r2SCAN shifted to the HSE06 gap gives La6FeSn2S14 [P3] a real part of the refractive index at 589 nm with the electric field perpendicular to c of 2.47 and a refractive index n_c at 589 nm of 2.45.
r2SCAN+U shifted to the HSE06 gap gives V4O5F7 [P1] a refractive index at 589 nm for light polarized at 47° to b of 1.73, an index of refraction at 26° to the a-axis for a wavelength of 589 nm of 2.26 and a n (λ = 589 nm, E at 28° to c) of 2.42.
r2SCAN+rVV10 shifted to the HSE06 gap predicts that C20H15NS [P21] has an index of refraction along b at a wavelength of 589 nm of 1.79, an index of refraction at 21° to the a-axis for a wavelength of 589 nm of 1.99 and a n (λ = 589 nm, E at 30° to c) of 2.28.
r2SCAN shifted to the HSE06 gap predicts that AmCmV2O8 [I-4m2] has a real part of the refractive index at 589 nm with the electric field perpendicular to c of 2.03 and a refractive index n_c at 589 nm of 2.18.
r2SCAN+U shifted to the HSE06 gap gives FePtInO6 [P42nm] a real part of the refractive index at 589 nm with the electric field perpendicular to c of 1.99 and a refractive index n_c at 589 nm of 2.07.
r2SCAN+rVV10 shifted to the HSE06 gap predicts that RbPdPaS3 [Cmcm] has a refractive index along the a axis at 589 nm of 2.91, an index of refraction along b at a wavelength of 589 nm of 2.56 and a refractive index n_c at 589 nm of 4.45.
r2SCAN+U+rVV10 shifted to the HSE06 gap gives Rb3MnGe2Br9 [P-3m1] a real part of the refractive index at 589 nm with the electric field perpendicular to c of 2.43 and a refractive index n_c at 589 nm of 2.45.
r2SCAN shifted to the HSE06 gap gives NaLiO2 [P63/mmc] a real part of the refractive index at 589 nm with the electric field perpendicular to c of 1.50 and a refractive index n_c at 589 nm of 1.76.
r2SCAN+rVV10 shifted to the HSE06 gap gives Bi4MnTe7 [C2/m] an index of refraction along b at a wavelength of 589 nm of 5.88, an index of refraction at 589 nm approximately perpendicular to the bc-plane of 5.48 and a n (λ = 589 nm, E at 4° to c) of 5.56.
r2SCAN+rVV10 shifted to the HSE06 gap predicts that 2H-LaBr2 has a real part of the refractive index at 589 nm with the electric field perpendicular to c of 3.94 and a refractive index n_c at 589 nm of 2.28.
r2SCAN shifted to the HSE06 gap predicts that MgGe2O5 [C2/c] has an index of refraction at 589 nm approximately perpendicular to the bc-plane of 1.81, an index of refraction along b at a wavelength of 589 nm of 1.84 and a n (λ = 589 nm, E at 7° to c) of 1.84.
r2SCAN+U shifted to the HSE06 gap predicts that Rb3NiPu2O9 [P-3m1] has a real part of the refractive index at 589 nm with the electric field perpendicular to c of 2.95 and a refractive index n_c at 589 nm of 2.97.
r2SCAN shifted to the HSE06 gap gives MgAu(SeO3)2 [C2/m] an index of refraction at 14° to the a-axis for a wavelength of 589 nm of 1.88, a n (λ = 589 nm, E at 19° to c) of 2.18 and an index of refraction along b at a wavelength of 589 nm of 3.15.
r2SCAN shifted to the HSE06 gap predicts that Sr2CaTi3O9 [Pm] has a n (λ = 589 nm, E at 20° to c) of 2.27, an index of refraction along b at a wavelength of 589 nm of 2.29 and an index of refraction at 20° to the a-axis for a wavelength of 589 nm of 2.30.
r2SCAN+U shifted to the HSE06 gap predicts that Tl2CuNiCl6 [I4/mmm] has a real part of the refractive index at 589 nm with the electric field perpendicular to c of 3.38 and a refractive index n_c at 589 nm of 2.34.
r2SCAN shifted to the HSE06 gap + spin-orbit coupling gives Bi3NbO7 [P-1] a n (λ = 589 nm, E at 30° to c) of 2.54, a refractive index at 589 nm for light polarized at 43° to b of 2.58 and an index of refraction at 50° to the a-axis for a wavelength of 589 nm of 2.60.